First-principles data

crystal & space group & case & method & remark & surface energy [J/m2] \\
\hline
Sc3CuO & Cmcm, No. 63 & (110) surface, thickness t = 6.3 Å & PBEsol & - & 1.5 \\
orthorhombic ruthenium diboride & - & (110) surface, thickness t = 7.3 Å & PBEsol & - & 2.4 \\
Co6PdNi & P3m1, No. 156 & (11-20) surface, thickness t = 6.3 Å & HSEsol & doubtful: it includes the strain energy of another functional's geometry & 1.7 \\
TiNbCAs & P-3m1, No. 164 & (11-20) surface, thickness t = 6.5 Å & PBEsol & - & 2.5 \\